PET-OMAD-S (machine-learned potential) run on AlSe (C2/m) (remark: doubtful: it includes the strain energy of another functional's geometry) finished: formation energy = -0.6 eV atom⁻¹
PBEsol run on Nb4Co3Ir5 (P2/m) finished: formation energy = -0.3 eV atom⁻¹
HSE06+BSE run on CsK2BiF6 (R3) finished: Eb^exc of the direct-exciton ground state = 2.010 eV, energy of the lowest optically active exciton = 4.356 eV, n_BSE(589 nm) = 1.633
PBEsol run on Mg2YNbO6 (R3) (remark: doubtful) finished: me* = 2.01 m₀
EAM (force field) run on WMoAl10 (P312) finished: Hill shear modulus = 20.59 GPa, modulus of elasticity (Hill average) = 56.19 GPa, elastic modulus C11 = 106.7 GPa, elastic modulus C12 = 60.77 GPa, elastic modulus C13 = 45.20 GPa, elastic modulus C33 = 106.8 GPa
MACE-MPA-0 (machine-learned potential) run on Ba2InAlO5 (Imma) (remark: without LO-TO splitting) finished: highest-frequency Γ mode without LO–TO splitting = 780 cm^-1
HISS+SOC run on InAlAsSb (Pmm2), -1.2% uniaxial strain along [010] finished: calculated minimum direct band gap = 1.135 eV, total energy per atom referenced to zero strain = 1.171 meV/atom, stress along the uniaxial loading direction (positive for tension) = -1.119 GPa
HISS run on Hf3ZrN4 (Cmmm) finished: cell volume per atom = 12 Å³ per atom
r2SCAN+D3(BJ) run on Pd3Au (I4/mmm), -0.75% biaxial strain in the (100) plane finished: cell volume per atom = 15 Å³ per atom
r²SCAN run on Co2NiGe2 (R3m), -0.8% uniaxial strain along [11-20] finished: near-Fermi-level density of states (DOS, window half-width ≈ 0.2 eV) = 0.488 states/eV per atom, total energy per atom referenced to zero strain = 0.361 meV/atom, stress along the uniaxial loading direction (positive for tension) = -1.232 GPa
HSE06 run on ZrMo2SiC4 (P3m1) finished: bulk modulus B = 209 GPa
PET-OMat-S (machine-learned potential) run on Ir2PtNi (I-4m2), -0.75% biaxial strain in the (001) plane finished: lowest zone-centre optic mode frequency (negative when imaginary) = 127.7 cm^-1
PBEsol+SOC run on TaRh2 (Cmcm) finished: near-Fermi-level density of states (DOS, window half-width ≈ 0.2 eV) = 0.813 states/eV per atom
r²SCAN run on PdIn2 (I4/mcm), -1.6% biaxial strain in the (100) plane finished: lattice parameter c = 5.611 Å, density ρ = 9.193 g/cc, average distance from each atom to its closest neighbor = 2.816 Å, minimum first-shell distance around In = 2.821 Å, maximum first-shell In–neighbour separation r_max = 3.590 Å, εzz (z normal to the (100) plane) = 1.942 %
r²SCAN run on TiSi4C5 (I-4) finished: cell volume per atom = 11 Å³ per atom
PBEsol run on Ga6ScAlO12 (R-3) finished: elastic modulus C33 = 283.9 GPa, elastic modulus C44 = 94.92 GPa, highest Gamma-point phonon wavenumber of the calculated cell = 714.5 cm^-1, excess enthalpy over a mechanical mixture of R-3 Ga3ScO6 and R-3 Ga3AlO6 = -6.811 meV/atom, polycrystalline Poisson's ratio ν (Hill average) = 0.338, polycrystalline longitudinal elastic wave velocity vl = 7.325 km s⁻¹